DFT results

HfO2 (Pca21), Si on Hf's site next to interstitial O, charge -1, spin 1/2, about C1 symmetry, nucleus: Hf with 7 O at 2.03 to 2.21 Å, 3.42 Å from the atom with the most spin by HSE06 (remark: this charge is never the stable one; the electron may be partly the host's own; the isotropic part lacks core polarization) => isotropic hyperfine coupling constant of ¹⁷⁷Hf -9.01 MHz, dipolar ¹⁷⁷Hf hyperfine coupling constant T (A∥ = a_iso + 2T) 1.30 MHz